We ran DFT-r2SCAN on LiVO2(TeO3) (P212121) (remark: signs depend on the cell's orientation) and found that its piezoelectric coefficient d14 is -24.5 pC/N, its piezoelectric coefficient d25 is -7.2 pC/N and its piezoelectric coefficient d36 is -16.4 pC/N. We ran PBEsol+U on Ba6 Ni5 O15 (R32, No. 155) (remark: signs depend on the cell's orientation) and found that its piezoelectric coefficient d11 is 2.4 pC/N and its piezoelectric coefficient d14 is 1.3 pC/N. When Se4 V2 Zr1 (Cm, No. 8) is calculated with r2SCAN and PBEsol+U (remark: signs depend on the cell's orientation), the piezoelectric coefficient d31 is 1.7 pC/N, the piezoelectric coefficient d32 is 2.9 pC/N, the piezoelectric coefficient d33 is -4.4 pC/N and the piezoelectric coefficient d35 is -5.7 pC/N. We ran r2SCAN+U and HSE06 on V3Mo(PO4)6 (P1) (remark: signs depend on the cell's orientation) and found that its piezoelectric coefficient d11 is -0.3 pC/N, its piezoelectric coefficient d12 is -0.7 pC/N, its piezoelectric coefficient d13 is 0.6 pC/N, its piezoelectric coefficient d14 is -2.0 pC/N, its piezoelectric coefficient d15 is 2.0 pC/N and its piezoelectric coefficient d16 is 2.1 pC/N. We ran r2SCAN+rVV10 and r2SCAN on MgZnTe2 (Pmc21) (remark: signs depend on the cell's orientation) and found that its piezoelectric coefficient d15 is -5.8 pC/N, its piezoelectric coefficient d24 is -4.6 pC/N, its piezoelectric coefficient d31 is -1.0 pC/N, its piezoelectric coefficient d32 is -1.4 pC/N and its piezoelectric coefficient d33 is 1.8 pC/N. When In2 Se5 Sn1 (P1, No. 1) is calculated with r2SCAN+rVV10 and r2SCAN (remark: signs depend on the cell's orientation), the piezoelectric coefficient d11 is -5.4 pC/N, the piezoelectric coefficient d12 is -2.1 pC/N, the piezoelectric coefficient d13 is 7.1 pC/N, the piezoelectric coefficient d14 is -13.4 pC/N, the piezoelectric coefficient d15 is 7.5 pC/N and the piezoelectric coefficient d16 is -4.6 pC/N. When Be2Sn2AsP3 (C2) is calculated with DFT-r2SCAN (remark: signs depend on the cell's orientation), the piezoelectric coefficient d34 is -0.7 pC/N and the piezoelectric coefficient d36 is -0.7 pC/N. When SrHgGeSe4 (Ama2) is calculated with r2SCAN+rVV10 and r2SCAN (remark: signs depend on the cell's orientation), the piezoelectric coefficient d15 is -6.2 pC/N, the piezoelectric coefficient d24 is -4.3 pC/N, the piezoelectric coefficient d31 is -1.5 pC/N, the piezoelectric coefficient d32 is -2.8 pC/N and the piezoelectric coefficient d33 is 0.0 pC/N.